crystal; space group; theory; remark; ΔHf [eV per atom]
In2GaAlAs4; Cm; DFT-PBE; -; -0.32
YInSi2O7; C2; DFT-PBEsol; doubtful: it includes the strain energy of another functional's geometry; -2.77
GaCoO3; Pm-3m; DFT (LDA); doubtful: it includes the strain energy of another functional's geometry; -1.03
Li2Ca2SbAs; Pmm2; DFT-PBE; -; -0.84
HfNb2TiSi8; Amm2; PW91; -; -0.44
GeSi3O8; C2; DFT (r2SCAN); doubtful: it includes the strain energy of another functional's geometry; -2.71
AgScO2; P4/mmm; DFT (r2SCAN); doubtful: it includes the strain energy of another functional's geometry; -1.81
Be3ZnO4; I-42m; PBE+D3(BJ); -; -2.37
ZnInGaTe4; C2; DFT-PBEsol; doubtful: it relaxed to a cell whose proportions differ from the given one's by over 8%; -0.32
Cd2Hg2S3Se; Pmm2; DFT (LDA); -; -0.43
B2NP; P-6m2; optB88-vdW; doubtful: it includes the strain energy of another functional's geometry; 0.04
ScZrTaV; Pmm2; MACE-MPA-0 (machine-learned potential); -; 0.28
In4Cl3Br; P4/mmm; PET-MAD-S 1.6 (machine-learned potential); -; -0.90
AlTaO4; C2/m; DFT-PBEsol; -; -3.03
Ga3Al4PAs6; Cm; DFT-PBE; -; -0.44
Hf4Co2C; Fd-3m; DFT-PBE; -; -0.50